Calculated properties

Sc(MeCp)3 adsorbed on Al/Sc-terminated Al3Sc(111) precovered with 6.9 H per nm², 2.03 nm² cell
functional: r2SCAN+rVV10//rev-vdW-DF2
remark: the same calculation in rev-vdW-DF2 missed its lab check on clean surfaces; the surface itself rearranges; the search may have missed a lower arrangement of the layer
energy of adsorption (negative = exothermic): -1.12 eV
change in adsorption energy relative to the clean surface (positive = weaker binding): 0.52 eV

amorphous In-Ga-O with In:Ga = 1:1, O atom (bonded to 2 In and 1 Ga; 2.96 Å from the defect) at an O vacancy (charge +2; the missing O was bonded to 3 In and 1 Ga; nearest metals In at 2.4 Å, In at 2.5 Å, Ga at 2.7 Å, In at 2.7 Å and Ga at 3.2 Å)
functional: HSE06 on r2SCAN geometries
remark: such values missed their lab check; a learned potential made the glass; the structure isn't a minimum in HSE06
¹⁷O QCC (C_Q): 5.34 MHz